First-principles data

crystal, symmetry, case, functional, remark, result
ZB indium phosphide, -, "Te dopant on a P site, q = +1, defect density 1×10²⁰ cm⁻³, RTA at 300 K, without phonon-carrier scattering", HSE06 (partly with r²SCAN force constants) + T-matrix and Boltzmann transport, the same calculation in r2SCAN missed its lab check on dopants that give free carriers; the defect's scattering is probably a little low, phonon frequency (below which 50% of the heat is carried) 1.2 THz; phonon mean free path (below which 50% of the heat is carried) 300 nm
monoclinic HfO2, P21/c, "Cu on Hf's site, charge -3, atom: Hf with 7 O at 1.95 to 2.32 Å, 3.4 Å from the defect", HSE06 ΔSCF on r²SCAN geometries, "such values missed their lab check, which had only other elements; the frozen core may make Hf's shifts 10 to 20% too large", core-level Hf 4f binding-energy shift (relative to the perfect crystal) -0.99 eV
3-layer stack of H-MoTe2 in AbA CaC AcA stacking, -, "registry given bottom first, anions in caps", r²SCAN+rVV10, not checked against measurements, interlayer binding energy (per interface) 21.95 meV/Å²; electrostatic potential step (vacuum above minus below) 51.9 mV; out-of-plane 2D polarization (positive upward) 0.460 pC/m
reaction ScCl₂(g) → ScCl(g) + Cl(g), -, -, r²SCAN-D4//ωB97X-D3(BJ), not checked against measurements; a ground state's spin is unsure, bond dissociation energy at 0 K 5.08 eV
gaseous Zn(hfac), -, name: (hexafluoroacetylacetonato)zinc, ωB97M-V//ωB97X-D3(BJ), not checked against measurements, adiabatic electron affinity 2.42 eV
pristine (100) facet of TiN, -, "recoil ejection of N from the surface, kick 50° from the outward normal at a random open azimuth to the N atom, which has 5 N-Ti bonds to the surface and is outermost, 0.71 nm² cell at 0 K, one trajectory after a recoil of 12.61 eV", r²SCAN molecular dynamics, -, rise of the N (at 6.34 fs) 0.53 Å; rise of the N (at 12.65 fs) 1.04 Å; rise of the N (at 18.67 fs) 1.51 Å; rise of the N (at 26.6 fs) 2.02 Å; rise of the N (at 37.5 fs) 2.52 Å; rise of the N (at 51.65 fs) 3.02 Å
third intermediate in the aqueous cleavage of the Si-N bond of Si(NH2)3-NH2 (a cluster model of silicon nitride) by H3PO4 with H3O⁺, -, "3 further explicit waters, etchant at 1 mol/L, its parts already together, associative path; at this point: adduct", B3LYP-D4/C-PCM, -, Si-N distance (bond to the leaving group) 1.956 Å; Si-O distance (new bond) 1.646 Å; angle between the new bond and the bond to the leaving group 87 degrees
TaCl₅ adsorbed on Mo(110)-(2×1)-O with 0.5 ML O in threefold hollows, -, "molecular adsorption, coverage 0.89 nm⁻²", rev-vdW-DF2, "not checked against measurements; at best metastable, as a reacted form is lower in r2SCAN+rVV10", adsorption energy (negative if bound) -1.77 eV